Calculated properties

## metathesis reaction SnH₂(CH₃)₂ + SiH₄ → SnH₃(CH₃) + SiH₃CH₃ in the gas phase
ωB97X-D3(BJ) results
Sn-H distance (new bond in the first product): 1.71 Å
Sn-H Mayer bond order (new bond in the first product): 0.95
Hirshfeld charge on the Sn in the first product: 0.39 e
Si-C distance (new bond in the second product): 1.87 Å
Si-C Mayer bond order (new bond in the second product): 1.10
Hirshfeld charge on the Si in the second product: 0.31 e